Calculated properties

We ran PBE+D3 on ordered AlP0.5As0.25Sb0.25 (P-42m, no. 111) (uniaxially strained by -2.4% along [110]) and found that its energy relative to the unstrained cell is 4.700 meV/atom and its uniaxial stress, positive in tension is -2.679 GPa.
We ran PET-MAD-S 1.6 (machine-learned potential) on TiNbAl6 (C2/m, no. 12) (-1.2% isotropic strain within the (100) plane) and found that its energy relative to the unstrained cell is 3.724 meV/atom and its mean in-plane stress, positive in tension is -3.270 GPa.